Calculated properties

rev-vdW-DF2 run on the reaction MoOCl2* → MoOCl* + Cl* on Si-terminated Mo3Si(110) (remark: the saddle is mainly another motion than the bond's breaking) finished: d(Mo–Cl) at the transition state for the bond being cleaved = 2.75 Å, magnitude of the TS imaginary frequency with the slab atoms held fixed = 45 cm⁻¹, net Bader charge of the adsorbate at the transition state = -1.63 e, change in forward activation energy on including zero-point energy = -0.02 eV
rev-vdW-DF2 run on cubic RhH (rhodium monohydride) (space group Fm-3m) finished: atomic volume = 8.1 Å³ per atom
r2SCAN+rVV10 run on H-covered (000-1) face of 4H-SiC, neutral B atom on C's site, A = 0.98 nm² per surface cell finished: Bader charge of the B atom (in the top atomic layer) = -1.26 e, Bader charge of the B atom (in the third atomic layer) = -2.56 e, Bader charge of the B atom (in the fifth atomic layer) = -2.62 e, Bader charge of the B atom (in the top atomic layer, without that site's H) = -2.04 e
r2SCAN+rVV10//rev-vdW-DF2 run on the reaction 2 Al(CH3)2Cl(g) + 1/2 [CoCl2]2(g) + H2(g) → Co(s) + 2 Al(CH3)Cl2(g) + 2 CH4(g) (remark: this method missed its lab check, putting depositions too far uphill) finished: ΔE_rxn (electronic) = -3.74 eV, ΔG_rxn (200 °C, each gas at 1 bar) = -3.55 eV, ΔG_rxn (300 °C, each gas at 1 bar) = -3.54 eV, ΔG_rxn (400 °C, each gas at 1 bar) = -3.53 eV
HSE run on hexagonal lanthanum(III) oxide (space group P-3m1), V_La, spin magnetic moments of 1 and 0 μB in charge states 0 and -1, respectively, metastable in charge state 0 (remark: the same atoms are lower as another defect) finished: mass-weighted lattice relaxation ΔQ between the 0 and -1 charge states = 3.81 amu^½ Å, maximum atomic displacement between charge states 0 and -1 = 0.30 Å
r2SCAN+rVV10 run on methylated amorphous SiO2 (a model of SiOCH), with 2.8 Si-CH3 and 1.4 OH per nm², reaction O-H* + Ru(EtCp)(dmpd) → O-Ru(EtCp)* + Hdmpd (Ru(EtCp)(dmpd) = (2,4-dimethylpentadienyl)(ethylcyclopentadienyl)ruthenium) at a full inhibitor layer of bis(dimethylamino)dimethylsilane (bound by SiMe2(NMe2)2 + H* → SiC4H12N* + C2H7N; 0.7 per nm²), 1.45 nm² cell (remark: one patch of a glass that a learned potential made; the slab may have a lower form) finished: transition-state Bader charge of the reacting O atom = -1.43 e, transition-state Bader charge of the reacting H atom = 0.47 e, transition-state Bader charge of the reacting Ru atom = 0.81 e, transition-state Bader charge of the reacting C atom = -0.17 e
r2SCAN+rVV10//rev-vdW-DF2 run on reaction of adsorbed TaF5 with adsorbed Si to form adsorbed TaF4 and adsorbed SiF on the Si-terminated (10-12) facet of TaSi2 (remark: the same calculation in rev-vdW-DF2 missed its lab check) finished: E_TS − E_IS, with the reactants adsorbed separately as the initial state = 0.71 eV
HISS run on an N dangling bond (backed by two Si and one Ga) near the interface of Si3N4 on the polar faces of GaN, 1.3 Å into the amorphous Si3N4 from interface 1, the Ga face, (0001), of GaN against Si3N4, total charge 0, reaction: N• + H2 → N-H + H (remark: one path at one site in one model; the start was held apart, and is no minimum; the H2 is bound to the site; the released atom ends up bonded, not free; a doubtful saddle; no saddle lies above both ends; not checked against measurements) finished: activation barrier in the forward direction = 0.00 eV